isolated gold adatom on the (0001) surface of titanium subjected to 3% tensile biaxial strain / r2SCAN+rVV10 (remark: not checked against measurements) / hopping diffusion barrier E_hop along the lowest-barrier direction: 0.126 eV
isolated Ni adatom on Ru(0001) under 3% biaxial compressive strain / RPBE (remark: not checked against measurements) / hopping diffusion barrier E_hop along the lowest-barrier direction: 0.179 eV
Si/1T-ZrS₂ monolayer (single adatom) / HSE06//r2SCAN+rVV10 (remark: the same calculation in r2SCAN+rVV10 missed its lab check on barriers; the program warned about an electronic state; may depend on the cell and k-mesh) / hopping diffusion barrier E_hop along the lowest-barrier direction: 0.582 eV
single W adatom on Mo(110) with 0.25 ML Cu substituted into the top layer / r2SCAN+rVV10 (remark: not checked against measurements; the added element's arrangement is assumed) / hopping diffusion barrier E_hop along the lowest-barrier direction: 1.077 eV / energy barrier for the exchange mechanism with a surface atom: 1.130 eV
chlorine adatom on tungsten (100) / RPBE (remark: the same calculation in r2SCAN+rVV10 missed its lab check on barriers; the search for paths was incomplete) / hopping diffusion barrier E_hop along the lowest-barrier direction: 0.266 eV / activation energy for adatom hopping in the second easiest direction: 0.266 eV
individual Mg atom on an uncovered GaN(101̄0) substrate / r2SCAN+rVV10 (remark: this method missed its lab check on barriers; a lower site may have been missed; the adatom is metastable, as it's lower once it enters or rearranges the surface) / hopping diffusion barrier E_hop along the lowest-barrier direction: 0.297 eV / activation energy for adatom hopping in the second easiest direction: 1.223 eV
isolated manganese adatom on the (111) surface of gold subjected to 1.5% tensile biaxial strain / RPBE (remark: not checked against measurements) / hopping diffusion barrier E_hop along the lowest-barrier direction: 0.055 eV / energy barrier for the exchange mechanism with a surface atom: 0.230 eV
platinum adatom on vanadium (110) / DFT-PBEsol (remark: the same calculation in r2SCAN+rVV10 missed its lab check on barriers) / hopping diffusion barrier E_hop along the lowest-barrier direction: 0.456 eV
individual Sb atom on an uncovered InAs(110) substrate / rev-vdW-DF2 (remark: the same calculation in r2SCAN+rVV10 missed its lab check on barriers) / hopping diffusion barrier E_hop along the lowest-barrier direction: 0.228 eV / activation energy for adatom hopping in the second easiest direction: 1.052 eV
single C atom adsorbed on monolayer MoTe₂ / DFT-PBEsol (remark: the same calculation in r2SCAN+rVV10 missed its lab check on barriers; a lower route may have been missed; the adatom is metastable, as it's lower once it enters or rearranges the surface; it may sink or react before it hops; assumes that the spin changes freely along the path) / hopping diffusion barrier E_hop along the lowest-barrier direction: 1.900 eV
lone Pt adatom on Cl/Si(111) with every first-layer Si atom bearing one Cl / DFT-PBEsol (remark: the same calculation in r2SCAN+rVV10 missed its lab check on barriers; the adatom is metastable, as it's lower once it enters or rearranges the surface; it may sink or react before it hops; it lies within the top layers, so is no ordinary adatom; the saddle lies beneath the surface) / hopping diffusion barrier E_hop along the lowest-barrier direction: 0.254 eV
aluminum adatom on silver (100) / DFT-PBEsol (remark: the same calculation in r2SCAN+rVV10 missed its lab check on barriers) / hopping diffusion barrier E_hop along the lowest-barrier direction: 0.624 eV / energy barrier for the exchange mechanism with a surface atom: 0.461 eV